Simulation summary

Crystal & System & Method & Remark & Zn 2p core-level binding energy shift relative to the Zn average in the defect-free film [eV] \\
\hline
amorphous InGaZnO4 of low density (5.24 g/cm³) & Zn atom (neighbours O at 1.89, 1.92, 2.05 and 2.08 Å; nearest metal In at 2.92 Å; 2.36 Å from the defect) at interstitial H (charge +1; as a hydroxyl; nearest metals Zn at 2.4 Å, In at 2.5 Å, In at 2.7 Å, In at 2.7 Å and Zn at 3.6 Å) & r2SCAN ΔSCF & not checked against measurements; a learned potential made the glass; without the cell's charged background, about 0.2 eV higher per unit of positive charge & 0.00 \\